{"formula": "orthorhombic CuZn", "sg": "Pmma, No. 51", "case": "spin-unpolarized", "xc": "r2SCAN", "ΔHf [eV/atom]": -0.11, "measured": "CuZn (Pm-3m): formation enthalpy -0.125 eV/atom (ordered)"}
{"formula": "monoclinic NbWS5", "sg": "Pm, No. 6", "xc": "r2SCAN+rVV10", "ΔHf [eV/atom]": -0.92}
{"formula": "Bi2WTe5", "sg": "P21/m", "xc": "r2SCAN+rVV10", "ΔHf [eV/atom]": -0.08}
{"formula": "Rb2K2ZrPo4", "sg": "P23", "xc": "r2SCAN", "ΔHf [eV/atom]": -1.06}
{"formula": "hexagonal Sc3ZrN", "sg": "P6_3/mmc, No. 194", "xc": "r2SCAN", "ΔHf [eV/atom]": -0.86}
{"formula": "monoclinic MgHBO2", "sg": "C2, No. 5", "xc": "r2SCAN+rVV10", "ΔHf [eV/atom]": -2.06}
{"formula": "monoclinic Cd4Zn7CoMo12O48", "sg": "C2, No. 5", "xc": "r2SCAN+U", "ΔHf [eV/atom]": -1.78}
{"formula": "tetragonal ThMnSiH", "sg": "P4/nmm, No. 129", "xc": "r2SCAN", "ΔHf [eV/atom]": -0.63}
{"formula": "Ca3Y2Sb4", "sg": "P21/c", "xc": "r2SCAN", "ΔHf [eV/atom]": -1.29}
{"formula": "monoclinic MoNi4P", "sg": "C2/m, No. 12", "xc": "r2SCAN", "ΔHf [eV/atom]": -0.25}
{"formula": "triclinic SrNiC", "sg": "P-1, No. 2", "xc": "r2SCAN", "ΔHf [eV/atom]": -0.15}
{"formula": "Cu2PO4", "sg": "C2/c", "xc": "r2SCAN+rVV10", "ΔHf [eV/atom]": -1.58}
{"formula": "YMn3O5", "sg": "P3m1", "xc": "r2SCAN", "ΔHf [eV/atom]": -2.50}
{"formula": "hexagonal CaMg5Bi3", "sg": "P6_3/mmc, No. 194", "xc": "r2SCAN", "ΔHf [eV/atom]": -0.20}
{"formula": "trigonal Li24Ni9Ge2O25", "sg": "P-31m, No. 162", "xc": "r2SCAN+U", "ΔHf [eV/atom]": -1.76}
{"formula": "hexagonal BiMg2Fe3O9", "sg": "P6_322, No. 182", "xc": "r2SCAN+U", "ΔHf [eV/atom]": -1.89}
{"formula": "takedaite (tricalcium borate)", "xc": "PBE0", "ΔHf [eV/atom]": -3.01, "measured": "formation enthalpy -3429.1 kJ/mol, or -3.2309 eV/atom (298 K)"}
{"formula": "PdSnGe", "sg": "Pmn21", "xc": "PBEsol", "ΔHf [eV/atom]": -0.31}
{"formula": "ZnNbN", "sg": "P3m1", "case": "no spin", "xc": "r2SCAN", "ΔHf [eV/atom]": -0.75}
{"formula": "LaScC2", "sg": "I-4", "xc": "r2SCAN+rVV10", "ΔHf [eV/atom]": -0.22}
{"formula": "monoclinic CoGaNbO6", "sg": "P2/c, No. 13", "xc": "r2SCAN+U", "ΔHf [eV/atom]": -2.03}
{"formula": "TaNb2O5", "sg": "P21/m", "xc": "r2SCAN", "ΔHf [eV/atom]": -2.66}
{"formula": "rhombohedral NaFe3Pd2O9", "sg": "R-3c, No. 167", "xc": "r2SCAN+U", "ΔHf [eV/atom]": -1.24}
{"formula": "orthorhombic MgPNS2", "sg": "Pna2_1, No. 33", "xc": "r2SCAN+rVV10", "ΔHf [eV/atom]": -0.88}
{"formula": "BaFe2Ge2", "sg": "I4/mmm", "xc": "r2SCAN", "ΔHf [eV/atom]": -0.23}
{"formula": "ilmenite cadmium metastannate", "xc": "r2SCAN", "ΔHf [eV/atom]": -1.64}
{"formula": "BaAl2Ge", "sg": "C2/m", "case": "no spin", "xc": "r2SCAN", "ΔHf [eV/atom]": -0.42}
{"formula": "monoclinic CaGa5Si3", "sg": "P2_1/m, No. 11", "xc": "r2SCAN", "ΔHf [eV/atom]": -0.15}
{"formula": "MgCo2O3", "sg": "Cmc21", "xc": "r2SCAN+U", "ΔHf [eV/atom]": -1.79}
{"formula": "orthorhombic V3AlN", "sg": "Cmcm, No. 63", "xc": "r2SCAN", "ΔHf [eV/atom]": -0.73}
{"formula": "SnIrS4", "sg": "P63/mmc", "xc": "r2SCAN+rVV10", "ΔHf [eV/atom]": -0.26}
{"formula": "monoclinic BaNi3Se4", "sg": "Cm, No. 8", "xc": "r2SCAN", "ΔHf [eV/atom]": -0.79}